{"formula": "orthorhombic IrNiGe2", "sg": "Pmc21", "case": "neutral Ge vacancy (V_Ge) (next to 2 Ge, 2 Ir and 4 Ni), simulation box of 32 atoms", "xc": "r2SCAN", "density of states within about 0.4 eV of the Fermi level [states/eV per atom]": 0.404}
{"formula": "triclinic Cs3RbHg4", "sg": "P1", "xc": "HSE06", "density of states within about 0.4 eV of the Fermi level [states/eV per atom]": 0.586, "energy of mixing from CsHg and RbHg in the P-1 structure [meV/atom]": 1.837}
{"formula": "monoclinic Pt7Cu5", "sg": "C2", "case": "substitutional Au impurity at the Pt site (Au_Pt) (site 3 of 5), on 1 of 21 sublattice sites", "xc": "HSE06", "density of states within about 0.4 eV of the Fermi level [states/eV per atom]": 0.549}
{"formula": "Fe2Co3Pt5", "sg": "P4/mmm", "case": "Ir substituting for Pt (site 1 of 3), 20% Ir", "xc": "HSE06", "remark": "doubtful: the cell isn't fully relaxed", "density of states within about 0.4 eV of the Fermi level [states/eV per atom]": 0.396, "spin polarisation near the Fermi level [%]": -50.35, "net spin moment of the cell [μB]": 16.34, "largest spin moment on one atom [μB]": 3.555}
{"formula": "cubic MgIrNiGa", "sg": "F-43m", "case": "substitutional Co impurity at the Ni site (Co_Ni), on 1 of 8 sublattice sites", "xc": "HSE12", "density of states within about 0.4 eV of the Fermi level [states/eV per atom]": 0.245}
{"formula": "rhombohedral BaPdZnAl", "sg": "R3m", "case": "neutral Pd on the Zn site (Pd_Zn), simulation box of 32 atoms", "xc": "r²SCAN+SOC", "density of states within about 0.4 eV of the Fermi level [states/eV per atom]": 0.610}
{"formula": "L21 Co2FeAl", "case": "substitutional Cd impurity at the Al site (Cd_Al), on 1 of 8 sublattice sites", "xc": "PBEsol", "density of states within about 0.4 eV of the Fermi level [states/eV per atom]": 0.454, "spin polarisation near the Fermi level [%]": -0.84, "largest spin moment on one atom [μB]": 2.759}
{"formula": "rhombohedral Ta5Nb2C7", "sg": "R-3m", "case": "substitutional vanadium impurity at the Ta site (site 2 of 3), doped with 20% vanadium", "xc": "WC", "density of states within about 0.4 eV of the Fermi level [states/eV per atom]": 0.368}
{"formula": "tetragonal NiAl5", "sg": "I4/mcm", "case": "neutral Al on the Ni site (Al_Ni), simulation box of 48 atoms", "xc": "LDA", "density of states within about 0.4 eV of the Fermi level [states/eV per atom]": 0.293}
{"formula": "monoclinic HfZr3Ti2N4", "sg": "Cm", "xc": "r2SCAN", "density of states within about 0.4 eV of the Fermi level [states/eV per atom]": 0.409, "energy of mixing from Zr2TiN2 and Hf2TiN2 in the C2/m structure [meV/atom]": -0.795}
{"formula": "NpIr2", "sg": "Fd-3m", "case": "Sr substituting for Np, 1 in 8", "xc": "r2SCAN", "density of states within about 0.4 eV of the Fermi level [states/eV per atom]": 1.014, "spin polarisation near the Fermi level [%]": 44.59, "net spin moment of the cell [μB]": 25.14, "largest spin moment on one atom [μB]": 3.580}
{"formula": "monoclinic Sc4CN", "sg": "P2/m", "case": "neutral N vacancy (V_N), simulation box of 24 atoms", "xc": "vdW-DF-C09", "density of states within about 0.4 eV of the Fermi level [states/eV per atom]": 0.890}
{"formula": "monoclinic Au2Cu8Si", "sg": "C2/m", "xc": "PBEsol", "density of states within about 0.4 eV of the Fermi level [states/eV per atom]": 0.310, "shear modulus (Hill average) [GPa]": 39.53, "Young's modulus (Hill average) [GPa]": 110.0, "Poisson's ratio (Hill average)": 0.392, "longitudinal speed of sound in a polycrystal [km/s]": 4.450, "transverse speed of sound in a polycrystal [km/s]": 1.877}
{"formula": "orthorhombic Mg4YCu", "sg": "Cmmm", "case": "substitutional Mn impurity at the Mg site (Mn_Mg) (site 6 of 6), on 1 of 32 sublattice sites", "xc": "vdW-DF-C09", "density of states within about 0.4 eV of the Fermi level [states/eV per atom]": 0.573, "spin polarisation near the Fermi level [%]": -5.76, "net spin moment of the cell [μB]": 3.794, "largest spin moment on one atom [μB]": 4.015}
{"formula": "cubic Pu4SeS3", "sg": "Pm-3m", "xc": "r2SCAN", "density of states within about 0.4 eV of the Fermi level [states/eV per atom]": 1.165, "spin polarisation near the Fermi level [%]": 77.73, "largest spin moment on one atom [μB]": 5.096}
{"formula": "orthorhombic TaSi3C4", "sg": "Amm2", "xc": "GFN1-xTB (tight binding)", "density of states within about 0.4 eV of the Fermi level [states/eV per atom]": 0.350}
{"formula": "tetragonal La2Ni4AgSi3", "sg": "P-4m2", "case": "neutral Si on the Ni site (Si_Ni) (site 2 of 3), simulation box of 30 atoms", "xc": "PBEsol", "density of states within about 0.4 eV of the Fermi level [states/eV per atom]": 0.631}
{"formula": "A15 tungsten", "case": "substitutional Ag atom (Ag_W) (14-fold site), doped with 12.5% silver", "xc": "PBEsol", "density of states within about 0.4 eV of the Fermi level [states/eV per atom]": 0.692}
{"formula": "cubic Ta6GaSb", "sg": "Pm-3", "xc": "PBEsol", "density of states within about 0.4 eV of the Fermi level [states/eV per atom]": 0.970}
{"formula": "tetragonal CuAl2Se4", "sg": "I-42m", "case": "substitutional S impurity at the Se site (S_Se), on 1 of 20 sublattice sites", "xc": "N12", "density of states within about 0.4 eV of the Fermi level [states/eV per atom]": 0.503}
{"formula": "rhombohedral Pt6TeSe5", "sg": "R32", "xc": "PBEsol", "density of states within about 0.4 eV of the Fermi level [states/eV per atom]": 0.551}
{"formula": "Sr2Cu4AsSb3", "sg": "P-4m2", "case": "neutral As-on-Sb antisite (4-fold site), 30-atom cell", "xc": "r²SCAN+SOC", "density of states within about 0.4 eV of the Fermi level [states/eV per atom]": 0.309}
{"formula": "trigonal Ba3YHf2O9", "sg": "P-3m1", "case": "substitutional K impurity at the Ba site (K_Ba) (site 1 of 2), doped with 11.1% potassium", "xc": "r2SCAN", "density of states within about 0.4 eV of the Fermi level [states/eV per atom]": 0.729}
{"formula": "rhombohedral Ca2Rh3Pt", "sg": "R-3m", "xc": "PBEsol", "density of states within about 0.4 eV of the Fermi level [states/eV per atom]": 0.848}
{"formula": "Sc3Ga", "sg": "Pm-3m", "case": "neutral C interstitial, 32-atom cell", "xc": "r2SCAN", "density of states within about 0.4 eV of the Fermi level [states/eV per atom]": 1.161}
{"formula": "tetragonal Au9CuIn2", "sg": "P4/mmm", "xc": "rVV10", "density of states within about 0.4 eV of the Fermi level [states/eV per atom]": 0.329}
{"formula": "trigonal Sc3RuCoGa4", "sg": "P3", "xc": "HSE06", "density of states within about 0.4 eV of the Fermi level [states/eV per atom]": 0.393}
{"formula": "Ag2SnSb", "sg": "P21/m", "case": "neutral Sn-on-Ag antisite (site 1 of 2), 32-atom cell", "xc": "HISS", "density of states within about 0.4 eV of the Fermi level [states/eV per atom]": 0.325}
{"formula": "cubic CaPd7", "sg": "Fm-3m", "case": "substitutional Au impurity at the Pd site (Au_Pd) (next to 12 Pd), on 1 of 28 sublattice sites", "xc": "AM05", "density of states within about 0.4 eV of the Fermi level [states/eV per atom]": 1.161}
{"formula": "NiAgAl2", "sg": "P4/mmm", "case": "Co substituting for Ni, 1 in 8", "xc": "OFR2", "remark": "doubtful", "density of states within about 0.4 eV of the Fermi level [states/eV per atom]": 0.312}
{"formula": "α-tantalum hemicarbide", "case": "substitutional Ce impurity at the Ta site (Ce_Ta), on 1 of 18 sublattice sites", "xc": "PBEsol", "density of states within about 0.4 eV of the Fermi level [states/eV per atom]": 0.477}
{"formula": "cubic La6In2NO", "sg": "Fm-3m", "xc": "LDA", "density of states within about 0.4 eV of the Fermi level [states/eV per atom]": 0.596}